DFT results

CsAg2GaF6 [R-3] / r2SCAN / mean Bader charge (Cs) 0.92 e / mean Bader charge (Ag) 0.78 e / mean Bader charge (Ga) 2.19 e / mean Bader charge (F) -0.78 e
SrLa3Ti4O12 [P1] / r²SCAN+U / shear modulus 78.9 GPa / Young's modulus 205 GPa / Poisson ratio 0.30 / density 5.92 g/cm³ / hydrostatic bulk modulus 166 GPa / universal anisotropy index 0.16
Sc2MgZn16 [R3m] / r2SCAN / permittivity at 633 nm (ε1) 2.5 / permittivity at 633 nm (ε2) 28
La3Pd2Cu9 [Immm] / r2SCAN / colour CIELAB (L*) 77 / colour CIELAB (a*) 3 / colour CIELAB (b*) 3 / colour CIELAB (C*) 4
La2CrGa6 [Fm-3m] / r²SCAN with spin–orbit coupling / magnetic anisotropy constant 0.089 MJ/m³ / magnetic anisotropy energy 0.10 meV per magnetic atom
Rb2NaMnF6 [I4/mmm] / r²SCAN+U / field gradient Vzz (Rb) 1.67 ×10²¹ V/m² / field gradient's asymmetry (Rb) 0.00 / quadrupole coupling size (Rb) 5.38 MHz / highest NQR line (Rb) 2.69 MHz / field gradient Vzz (Na) -0.78 ×10²¹ V/m² / field gradient's asymmetry (Na) 0.00
Y3Cu2 [Cmmm] / r2SCAN / interband ε2 (3 eV) 7.7 / interband ε2 (5 eV) 4.6
NaGaSiSe4 [Cmcm] / r²SCAN+rVV10 / quadrupole coupling size (Ga) 5.98 MHz / highest NQR line (Ga) 3.01 MHz / field gradient Vzz (Si) 0.42 ×10²¹ V/m² / field gradient's asymmetry (Si) 0.30
ScCr2VO6 [R3] / r²SCAN+U shifted to the HSE06 gap / refractive index at long wavelengths 2.19 / electronic permittivity 4.80 / refractive index at 589 nm 2.26 / birefringence at long wavelengths 0.023 / birefringence at 589 nm 0.022 / Abbe number 21
Li14Cr2N8H [P-3] / r2SCAN / site moments (Cr) 0.43 μB
Ca9O2F14 [P-3] / r²SCAN with spin–orbit coupling / valence spin splitting 0.00 meV / valence spin splitting coefficient α 0.00 eV Å / conduction spin splitting 0.00 meV / conduction spin splitting coefficient α 0.00 eV Å
Na2CaPbF8 [Pmmm] / r2SCAN / mean Bader basin volume (Na) 8.1 Å³ / mean Bader basin volume (Ca) 11.6 Å³ / mean Bader basin volume (Pb) 12.4 Å³ / mean Bader basin volume (F) 14.5 Å³
Ba2MgIn2P4 [C2/m] / r²SCAN+rVV10 / elastic constant (C11) 76.5 GPa / elastic constant (C12) 27.2 GPa / elastic constant (C13) 28.2 GPa / elastic constant (C22) 123 GPa / elastic constant (C23) 27.8 GPa / elastic constant (C33) 103 GPa
La4IrSn3 [Pmm2] / r2SCAN / interband ε2 (0.5 eV) 44 / interband ε2 (0.75 eV) 35 / interband ε2 (1 eV) 27 / interband ε2 (1.25 eV) 20 / interband ε2 (1.5 eV) 17 / interband ε2 (2 eV) 16
Ti2AuSn [P4/mmm] / r2SCAN / magnetic moment 0.00 μB per atom
SrCo(CO3)2 [P-1] / r²SCAN+U / calculated band gap 3.55 eV